Task: estimate the r2SCAN result for the (01-15) surface of Sc8C3N (space group R-3m) (ending in 2 Sc over 2 C).
Answer: electron work function 3.37 eV

Task: estimate the r2SCAN result for the (101) surface of MnFe2Ge2 (space group Pmma) (ending in half a plane of Ge over Ge and Fe).
Answer: electron work function 4.68 eV

Q: What does r2SCAN give for the (0001) surface of Ti$_{3}$O (space group P$\bar{3}$1c, no. 163) (terminated by half a layer of O over 3 Ti)?
A: The electron work function is 4.03 eV.

Q: What does r2SCAN give for the (001) surface of YNiGe (space group Pnma, no. 62) (terminated by half a layer of Y over Y)?
A: The electron work function is 2.85 eV.

Task: estimate the r2SCAN result for the (101) surface of BaGdCo2O5 (space group P4/mmm) (ending in half a plane of Ba over O).
Answer: electron work function 2.85 eV

Task: estimate the r2SCAN result for the (0001) surface of SrCuP (space group P63/mmc) (ending in half a plane of Sr over CuP).
Answer: electron work function 2.15 eV

Task: estimate the r2SCAN result for the (10$\bar{1}$0) surface of YNi$_{2}$Al$_{3}$ (space group P6/mmm, no. 191) (terminated by half a layer of Al over Ni).
Answer: electron work function 4.30 eV

Task: estimate the r2SCAN result for the (10$\bar{1}$0) surface of Y$_{3}$Ru$_{4}$Al$_{12}$ (space group P6$_{3}$/mmc, no. 194) (terminated by half a layer of Y over 4 Al).
Answer: electron work function 3.66 eV